Simulation summary

Q: What does DFT (r2SCAN+U) give for spinel cobalt ferrite (start: r²SCAN+U)?
A: The Hubbard-corrected r2SCAN band gap underlying one-shot GW is 0.83 eV.

Q: What does DFT (r2SCAN+U) give for monoclinic Ni3LiO4 [No. 12] (start: r²SCAN+U)?
A: The Hubbard-corrected r2SCAN band gap underlying one-shot GW is 0.21 eV.

Q: What does DFT (r2SCAN+U) give for ZnFeF4 [Cmmm] (start: r²SCAN+U)?
A: The Hubbard-corrected r2SCAN band gap underlying one-shot GW is 1.64 eV.